{"compound": "H-covered Si(001)-(2×1) with unrebonded SB step edges, apart from the reacting sites", "system": "reaction SiH2(g) → SiH2* (addition to dangling bonds; the Si atom bridges the two sites) at two neighbouring atoms of a step's edge (bare Si and bare Si), periodic surface cell, 4.73 nm²", "method": "r2SCAN+rVV10", "remark": "its electronic state is in doubt", "zero-point correction to Ea from the adsorbed state [eV]": -0.03}
{"compound": "fluorinated monoclinic HfO2(-111), with 18.3 F per nm²", "system": "ligand transfer F* + AlCl(CH3)2 → CH3* + AlFCl(CH3), which hands CH3 to a top Hf atom (originally bonded to 5 F and 3 O; already with 2 CH3 in place of as many F), 1.31 nm² cell", "method": "r2SCAN+rVV10", "remark": "the starting surface has a lower form; the surface is metastable, as it has a lower form", "zero-point vibrational energy correction to the barrier from the adsorbed state [eV]": 0.02, "zero-point correction to the apparent activation barrier, measured from the separated reactants [eV]": 0.07, "zero-point correction to the adsorption energy before reaction [eV]": 0.05}
{"compound": "bare alpha-quartz SiO2 (0001) with bridging-oxygen (siloxane) termination", "system": "reaction MeOH → OMe* + H* (dissociative adsorption), slab area 1.44 nm² per cell", "method": "r2SCAN+rVV10", "remark": "the saddle covers only part of the step; the saddle may be that of another motion", "ΔE_ZPE for the forward barrier from the adsorbed state [eV]": 0.03, "zero-point energy of the transition state relative to that of the isolated reactants [eV]": 0.05}
{"compound": "Si0.5Ge0.5(100)(2×1) with one Cl per dimer atom", "system": "etch step (*Si)SiCl3 + *Ge-Cl → *Si-*Ge + SiCl4(g) (SiCl4 leaving, with a neighbour's Cl; once the site has reacted with 2 Cl2), 1.22 nm^2 surface supercell", "method": "r2SCAN+rVV10", "remark": "includes the strain of a crowded layer; one random arrangement of the alloy", "zero-point energy correction to the barrier height [eV]": -0.01}
{"compound": "otherwise H-terminated GaN(0001)-(2×2) with N adatoms", "system": "reaction CH3* + H* → CH4(g) (recombinative desorption) at an adatom and the nearest rest atom (N-CH3 and Ga-H), periodic surface cell, 1.05 nm²", "method": "r2SCAN+rVV10", "remark": "its electronic state is in doubt", "ΔZPE‡ [eV]": -0.25}
{"compound": "NH2/NH-terminated β-Si3N4(10-10) (4.5 NH2/nm², 4.5 NH/nm²)", "system": "etch step (*N)3Si(NH2) + HF(g) + NH3(g) → (*N)3SiF + NH3(g) + NH3(g) (HF replacing NH2, with NH3 as the proton's relay), supercell cross-section 1.32 nm²", "method": "r2SCAN+rVV10", "zero-point correction to the activation barrier (from an intermediate) [eV]": -0.03, "ZPE(TS) − ZPE(separated reactants) [eV]": 0.16, "zero-point energy correction to the co-adsorption energy of the two reactant molecules [eV]": 0.17, "ZPVE term in ΔEr (sep. reactants → sep. products) [eV]": 0.03}
{"compound": "amorphous InGaZnO4 surface bearing 6.9 OH groups per nm²", "system": "reaction O-In(acac)2* + H2O → O-In(OH)(acac)* + Hacac (co-reactant's ligand exchange; following O-H* + In(acac)3 → O-In(acac)2* + Hacac; the grafted In is bonded to two O of the surface), periodic surface cell, 1.16 nm²", "method": "r2SCAN+rVV10", "remark": "one patch of a glass that a learned potential made", "zero-point correction to Ea from the adsorbed state [eV]": -0.03, "ΔZPE of the transition state relative to the separated reactants [eV]": 0.08, "zero-point energy correction to the adsorption energy before reaction [eV]": 0.11, "change in the reaction energy on including ZPE, for separated reactants going to separated products [eV]": 0.06}
{"compound": "adsorbate-free rutile-type TiO2(110)", "system": "etch step Cl2(g) → Cl (on 1 O) + Cl (on 1 Ti) (Cl2 breaking its Cl-Cl bond), 1.15 nm^2 surface supercell", "method": "r2SCAN+rVV10", "remark": "sensitive to the slab's thickness", "zero-point vibrational energy correction to the barrier from the adsorbed state [eV]": -0.02, "zero-point correction to the apparent activation barrier, measured from the separated reactants [eV]": 0.00, "zero-point correction to the adsorption energy before reaction [eV]": 0.03, "ΔZPE of reaction (separated reactants → product) [eV]": 0.02}
{"compound": "F-covered W(110) (3.5 F atoms per nm² on the terrace)", "system": "etch step *WOF + *F → WOF2(g) (the W is an adatom, and takes F from the terrace), 1.13 nm^2 surface supercell", "method": "r2SCAN+rVV10", "zero-point energy correction to the barrier height [eV]": -0.01}
{"compound": "bare β-Ga2O3(010)", "system": "ligand transfer O* + NbF5 → O-NbF4* + F*, which hands F to a top Ga atom (originally bonded to 3 O), 1.37 nm² cell", "method": "r2SCAN+rVV10", "remark": "a ligand has nearly transferred in the adsorbed state; the saddle may be that of another motion; the surface is metastable, as it has a lower form", "zero-point vibrational energy correction to the barrier from the adsorbed state [eV]": 0.00}
{"compound": "F-terminated rutile SnO2(110) with terminal and bridging fluorine densities of 4.7 and 4.7 nm⁻², respectively", "system": "etch step *SnF + *O + HF(g) + H2O(g) → *SnF-F + *O-H + H2O(g) (HF splitting its H-F bond over SnF and O, with H2O as the proton's relay), 1.29 nm^2 surface supercell", "method": "r2SCAN+rVV10", "remark": "sensitive to the slab's thickness; the saddle covers only a later part of the step", "zero-point vibrational energy correction to the reaction barrier from the path's starting geometry [eV]": 0.02, "zero-point correction to the apparent activation barrier, measured from the separated reactants [eV]": 0.22}
{"compound": "clean Si(001)-2×1 terminated by a monolayer of Ge", "system": "reaction N (adatom) + Ge (top layer) → N (top layer) + Ge (adatom) (an adatom's exchange into the top layer), periodic surface cell, 2.36 nm²", "method": "r2SCAN+rVV10", "ΔZPE‡ [eV]": 0.00, "zero-point energy correction to the reaction energy [eV]": 0.02}
{"compound": "bare Ge(100)-p(2×2) buckled-dimer surface", "system": "etch step CH3F(g) → CH3 (on 1 Ge) + F (on 1 Ge) (CH3F breaking its C-F bond), 1.28 nm^2 surface supercell", "method": "r2SCAN+rVV10", "zero-point vibrational energy correction to the barrier from the adsorbed state [eV]": -0.06, "zero-point correction to the apparent activation barrier, measured from the separated reactants [eV]": -0.02, "zero-point correction to the adsorption energy before reaction [eV]": 0.04, "ΔZPE of reaction (separated reactants → product) [eV]": -0.02}
{"compound": "H-precovered 4H-SiC(000-1) surface with bilayer steps, bare only where the reaction needs open sites", "system": "reaction SiHCl3(g) → SiHCl2* + Cl* (dissociative adsorption) at two neighbouring atoms of a step's edge (bare Si and bare Si), periodic surface cell, 2.62 nm²", "method": "r2SCAN+rVV10", "remark": "its electronic state is in doubt", "zero-point correction to Ea from the adsorbed state [eV]": -0.04}
{"compound": "NiCl2(10-14)", "system": "ligand transfer Cl* + Zn(C2H5)2 → C2H5* + ZnCl(C2H5), which hands C2H5 to a top Ni atom (originally bonded to 5 Cl), 1.44 nm² cell", "method": "r2SCAN+rVV10", "remark": "its electronic state is in doubt; the saddle may be that of another motion", "zero-point vibrational energy correction to the barrier from the adsorbed state [eV]": 0.01, "zero-point correction to the apparent activation barrier, measured from the separated reactants [eV]": 0.00}
{"compound": "Br-covered Co(0001) (1.2 Br atoms per nm² on the terrace)", "system": "etch step *Co + *Br → CoBr(g) (the Co is an adatom, and takes Br from the terrace), 0.84 nm^2 surface supercell", "method": "r2SCAN+rVV10", "zero-point energy correction to the barrier height [eV]": -0.01}
{"compound": "RuAl(110) with a terrace Cl coverage of 1.0 nm⁻²", "system": "etch step *Al + *Cl → AlCl(g) (the Al is an adatom, and takes Cl from the terrace), 1.00 nm^2 surface supercell", "method": "r2SCAN+rVV10", "remark": "r2SCAN+rVV10's magnetism here may be an artefact", "zero-point energy correction to the barrier height [eV]": -0.02, "ΔZPE of reaction with the products at infinite separation [eV]": -0.05}
{"compound": "CoCl2 (10-14) surface", "system": "ligand transfer Cl* + HCOOH → HCOO* + HCl, which hands HCOO to a top Co atom (originally bonded to 5 Cl), 1.49 nm^2 surface supercell", "method": "r2SCAN+rVV10", "zero-point vibrational energy correction to the barrier from the adsorbed state [eV]": -0.12, "zero-point correction to the apparent activation barrier, measured from the separated reactants [eV]": -0.07, "zero-point correction to the adsorption energy before reaction [eV]": 0.05, "zero-point correction to ΔEr, non-interacting reactants to non-interacting products [eV]": -0.11}